First-principles data

CoCrFeO₄ (cobalt chromium iron oxide) [Imma] by PBE (remark: not the ground state) -> average bond length from Cr to its 6 closest atoms 1.994 angstrom